Calculated properties

Task: estimate the r²SCAN result for interstitial O at the coincidence interface of B20 CoSi(001) with N-terminated TiN(111) (one solute atom per 1.15 nm², matched at 6:15 surface cells, rotated by 0°, TiN strained by 1.5% and -2.4%) (remark: not checked against measurements; an idealized interface, with no sites tried inside the TiN; may not be fully relaxed; the host has moments that may be an artifact; the interface was relaxed in a higher electronic state).
Answer: E_seg at the most stable site, relative to a bulk CoSi interstitial site (negative = bound) -3.32 eV